DFT results

tetragonal Cu4PdPt4 in I4/mmm, (100) slab, 8.0-Å-thick slab by r2SCAN+SOC → theoretical energy band gap 0.00 eV
orthorhombic Pd2YSi in Pnma, (100) slab, 3.6-Å-thick slab by r2SCAN+SOC → theoretical energy band gap 0.00 eV
tetragonal CoRu5MoTa in I4mm by DFT-r2SCAN → theoretical energy band gap 0.00 eV
orthorhombic AuAsTe in Pnma by DFT-HSE06 → theoretical energy band gap 0.00 eV
orthorhombic BaRbBr3 in Pmmn by vdW-DF3-opt2 → theoretical energy band gap 3.91 eV
Cu2HgSiS3Se in Cm, (010) surface, 3.9 Å film by DFT-HSE06 → theoretical energy band gap 2.24 eV
triclinic Hg4CdSe3S2 in P1 by DFT-PBEsol → theoretical energy band gap 0.00 eV
In3Te2, (11-20)-cut slab, t ≈ 9 Å, outermost In atoms replaced with Ga by DFT-r2SCAN → theoretical energy band gap 0.00 eV
tetragonal CoMoTa2 in P4/mmm by PBEsol+DMFT → theoretical energy band gap 0.00 eV
NbNi2Al5 in I4/mmm, (100) surface, 3.9 Å film by HISS → theoretical energy band gap 0.00 eV
tetragonal RhNb5Ta4 in P4/mmm, (110) slab, 9.2-Å-thick slab by DFT-HSE06 → theoretical energy band gap 0.00 eV
monoclinic BiIn2O5 in C2/c, (110) slab, 10.0-Å-thick slab by HSEsol+SOC (remark: doubtful: the cells may differ in a second way, such as a distortion that only some of them made, so their differences needn't come from the stated change) → theoretical energy band gap 2.19 eV